Within r2SCAN+U, Mg8Mn3O11 (No. 166) (at T = 600 K) is found to have a frequency below which phonons contribute 50% of κL in 100 nm grains of 223 cm⁻¹ and a frequency below which phonons contribute 90% of κL in 100 nm grains of 395 cm⁻¹.
Within r2SCAN+rVV10, CaLa2Se4 (P2/m) (at 300 K) is found to have a frequency below which phonons contribute 50% of κL in 100 nm grains of 55 cm⁻¹ and a frequency below which phonons contribute 90% of κL in 100 nm grains of 130 cm⁻¹.
Within r2SCAN, Ba2Y3Si2O8F5 (No. 32) (at T = 300 K) is found to have a frequency below which phonons contribute 50% of κL in 100 nm grains of 45 cm⁻¹ and a frequency below which phonons contribute 90% of κL in 100 nm grains of 308 cm⁻¹.
Within r2SCAN, AgMg2WO6 (No. 1) (at T = 600 K) is found to have a frequency below which phonons contribute 50% of κL in 100 nm grains of 61 cm⁻¹ and a frequency below which phonons contribute 90% of κL in 100 nm grains of 231 cm⁻¹.
Within r2SCAN+rVV10, Sr2ZnBiN (P21/m) (at 300 K) is found to have a frequency below which phonons contribute 50% of κL in 100 nm grains of 46 cm⁻¹ and a frequency below which phonons contribute 90% of κL in 100 nm grains of 109 cm⁻¹.
Within r2SCAN, Gd2SiO5 (C2/c) (at 600 K) is found to have a frequency below which phonons contribute 50% of κL in 100 nm grains of 52 cm⁻¹ and a frequency below which phonons contribute 90% of κL in 100 nm grains of 296 cm⁻¹.
CuAsS2 (No. 62) (at T = 300 K) was studied in r2SCAN+rVV10, where its frequency below which phonons contribute 50% of κL in 100 nm grains equals 51 cm⁻¹ and its frequency below which phonons contribute 90% of κL in 100 nm grains equals 111 cm⁻¹.
Within r2SCAN, Dy3S2Cl5 (Pnma) (at 300 K) is found to have a frequency below which phonons contribute 50% of κL in 100 nm grains of 45 cm⁻¹ and a frequency below which phonons contribute 90% of κL in 100 nm grains of 144 cm⁻¹.
CdI2-type VI2 (P-3m1) (at 600 K) was studied in r2SCAN+U+rVV10, where its frequency below which phonons contribute 50% of κL in 100 nm grains equals 52 cm⁻¹ and its frequency below which phonons contribute 90% of κL in 100 nm grains equals 78 cm⁻¹.
Within r2SCAN, CaGe4O9 (No. 5) (at T = 600 K) is found to have a frequency below which phonons contribute 50% of κL in 100 nm grains of 82 cm⁻¹ and a frequency below which phonons contribute 90% of κL in 100 nm grains of 335 cm⁻¹.
Within r2SCAN, CuMgP2O7 (P-1) (at 300 K) is found to have a frequency below which phonons contribute 50% of κL in 100 nm grains of 95 cm⁻¹ and a frequency below which phonons contribute 90% of κL in 100 nm grains of 274 cm⁻¹.
GaVF6 (No. 148) (at T = 300 K) was studied in r2SCAN+U, where its frequency below which phonons contribute 50% of κL in 100 nm grains equals 95 cm⁻¹ and its frequency below which phonons contribute 90% of κL in 100 nm grains equals 308 cm⁻¹.
Within r2SCAN+rVV10, defect chalcopyrite zinc indium selenide (at T = 600 K) is found to have a frequency below which phonons contribute 50% of κL in 100 nm grains of 39 cm⁻¹ and a frequency below which phonons contribute 90% of κL in 100 nm grains of 73 cm⁻¹.
Ba6HfO8 (No. 225) (at T = 300 K) was studied in r2SCAN, where its frequency below which phonons contribute 50% of κL in 100 nm grains equals 58 cm⁻¹ and its frequency below which phonons contribute 90% of κL in 100 nm grains equals 299 cm⁻¹.
Cu4In3AlSe8 (P1) (at 300 K) was studied in r2SCAN, where its frequency below which phonons contribute 50% of κL in 100 nm grains equals 36 cm⁻¹ and its frequency below which phonons contribute 90% of κL in 100 nm grains equals 73 cm⁻¹.
Within r2SCAN, Cs2NaErF6 (No. 225) (at T = 300 K) is found to have a frequency below which phonons contribute 50% of κL in 100 nm grains of 40 cm⁻¹ and a frequency below which phonons contribute 90% of κL in 100 nm grains of 115 cm⁻¹.
Ca3BN3 (No. 176) (at T = 300 K) was studied in r2SCAN, where its frequency below which phonons contribute 50% of κL in 100 nm grains equals 114 cm⁻¹ and its frequency below which phonons contribute 90% of κL in 100 nm grains equals 260 cm⁻¹.
Within r2SCAN+rVV10, WMo3Se2S6 (No. 187) (at T = 300 K) is found to have a frequency below which phonons contribute 50% of κL in 100 nm grains of 113 cm⁻¹ and a frequency below which phonons contribute 90% of κL in 100 nm grains of 169 cm⁻¹.
MgMnSc4S8 (R3m) (at 300 K) was studied in r2SCAN, where its frequency below which phonons contribute 50% of κL in 100 nm grains equals 61 cm⁻¹ and its frequency below which phonons contribute 90% of κL in 100 nm grains equals 163 cm⁻¹.
SrCu2S2 (No. 62) (at T = 300 K) was studied in r2SCAN, where its frequency below which phonons contribute 50% of κL in 100 nm grains equals 46 cm⁻¹ and its frequency below which phonons contribute 90% of κL in 100 nm grains equals 131 cm⁻¹.
chalcocyanite (copper(II) sulfate) (at T = 300 K) was studied in r2SCAN, where its frequency below which phonons contribute 50% of κL in 100 nm grains equals 71 cm⁻¹ and its frequency below which phonons contribute 90% of κL in 100 nm grains equals 226 cm⁻¹.
Within r2SCAN, BaTiGe2O7 (No. 5) (at T = 300 K) is found to have a frequency below which phonons contribute 50% of κL in 100 nm grains of 83 cm⁻¹ and a frequency below which phonons contribute 90% of κL in 100 nm grains of 312 cm⁻¹.
Within r2SCAN, Ag2Ga2SeS3 (No. 5) (at T = 300 K) is found to have a frequency below which phonons contribute 50% of κL in 100 nm grains of 39 cm⁻¹ and a frequency below which phonons contribute 90% of κL in 100 nm grains of 129 cm⁻¹.
Within r2SCAN, Ca2InSbO6 (P21/c) (at 300 K) is found to have a frequency below which phonons contribute 50% of κL in 100 nm grains of 82 cm⁻¹ and a frequency below which phonons contribute 90% of κL in 100 nm grains of 289 cm⁻¹.
Within r2SCAN+U, spiroffite-type Co2Te3O8 (at T = 300 K) is found to have a frequency below which phonons contribute 50% of κL in 100 nm grains of 50 cm⁻¹ and a frequency below which phonons contribute 90% of κL in 100 nm grains of 236 cm⁻¹.
K3Pb2PaS6 (No. 12) (at T = 300 K) was studied in r2SCAN+rVV10, where its frequency below which phonons contribute 50% of κL in 100 nm grains equals 38 cm⁻¹ and its frequency below which phonons contribute 90% of κL in 100 nm grains equals 167 cm⁻¹.
Within r2SCAN, Y6Al2SiS14 (No. 143) (at T = 600 K) is found to have a frequency below which phonons contribute 50% of κL in 100 nm grains of 45 cm⁻¹ and a frequency below which phonons contribute 90% of κL in 100 nm grains of 106 cm⁻¹.
ZnAl2Te2Se2 (No. 1) (at T = 600 K) was studied in r2SCAN+rVV10, where its frequency below which phonons contribute 50% of κL in 100 nm grains equals 45 cm⁻¹ and its frequency below which phonons contribute 90% of κL in 100 nm grains equals 89 cm⁻¹.
Within r2SCAN+rVV10, Rb2CuTaS4 (No. 70) (at T = 300 K) is found to have a frequency below which phonons contribute 50% of κL in 100 nm grains of 38 cm⁻¹ and a frequency below which phonons contribute 90% of κL in 100 nm grains of 102 cm⁻¹.
LiAlAs2O7 (No. 5) (at T = 300 K) was studied in r2SCAN, where its frequency below which phonons contribute 50% of κL in 100 nm grains equals 99 cm⁻¹ and its frequency below which phonons contribute 90% of κL in 100 nm grains equals 299 cm⁻¹.
LaSb3O9 (Cmcm) (at 300 K) was studied in r2SCAN, where its frequency below which phonons contribute 50% of κL in 100 nm grains equals 85 cm⁻¹ and its frequency below which phonons contribute 90% of κL in 100 nm grains equals 265 cm⁻¹.
Within r2SCAN, Tb3CuSiS7 (No. 173) (at T = 600 K) is found to have a frequency below which phonons contribute 50% of κL in 100 nm grains of 44 cm⁻¹ and a frequency below which phonons contribute 90% of κL in 100 nm grains of 114 cm⁻¹.